InGa2Al2P5 (Cm) by PET-MAD-S 1.6+D3(BJ) (machine-learned potential) -> lowest q = 0 optical phonon frequency ν_opt (minus sign if imaginary) 72.08 cm⁻¹
TaNbP2 (P-6m2) by PET-MAD-S 1.6 (machine-learned potential) -> lowest q = 0 optical phonon frequency ν_opt (minus sign if imaginary) 173.3 cm⁻¹
Cu2HgSiTe4 (Ama2) by DFT-PBEsol -> ΔEf -0.06 eV/atom
Nb2VN3 (Immm, #71) by DFT-PBEsol -> DOS near EF (about ±0.2 eV) 0.603 states/eV per atom, spin polarisation near the Fermi level 16.60 %, largest single-site spin moment (m_max) 0.870 μB
Sc4O3S3 (P2/m, #10), under 12 GPa pressure by DFT-r2SCAN -> first-shell O bond distance (max.) 2.256 Å, volume strain εV -9.604 %
Hf5ZrN6 (P2/m, #10) by r2SCAN+rVV10 -> DOS near EF (about ±0.4 eV) 0.277 states/eV per atom
Ca2HfMnBi4 (P-4m2), +1.5% biaxial strain in the (001) plane, other dimensions held by DFT-PBEsol -> average nearest-neighbor distance ⟨dNN⟩ 3.082 Å, minimum distance from Mn to its nearest neighbors 2.903 Å, first-shell Mn bond distance (max.) 3.164 Å
ordered In0.8Ga0.2P (Imm2, #44), uniaxially strained by -2.4% along [001] by LAK -> mh* (harmonic average over directions) 0.257 m_e
InGa5As6 (P3m1, #156), uniaxially strained by -1% along [0001] by GFN1-xTB (tight binding) -> strain energy 0.842 meV per atom, uniaxial normal stress (compression negative) -1.098 GPa
Ba2ZrPbO6 (P4/mmm), +1% biaxial strain in the (110) plane, other dimensions held by DFT-PBE -> electron band mass 0.29 m_e
CrTaO2S2 (Cmmm, #65) by DFT-PBE -> DOS near EF (about ±0.2 eV) 0.372 states/eV per atom, spin polarisation near the Fermi level 54.91 %, largest single-site spin moment (m_max) 2.694 μB
ZrSe2, sheet by r2SCAN+rVV10 (remark: doubtful: it includes the strain energy of another functional's geometry) -> ΔEf -1.49 eV/atom
WMo3N4 (C2/m) by DFT-PBE -> bulk modulus B0 356 GPa
6H-SiC (P63mc), +1% biaxial strain in the (0001) plane by HSE06@PBE -> calculated energy gap 2.89 eV [measured: unstrained SiC (6H, P63mc): band gap = 3.05 eV (298 K)]
LaHf2TaO8 (I-4, #82), lattice fixed to that of LuHf2TaO8 by SCAN (remark: doubtful) -> electron band mass 1.90 m_e
ordered In0.5Al0.5Sn2N (P-6m2, #187) by DFT-PBEsol (remark: doubtful) -> D(EF) 0.372 states/eV per atom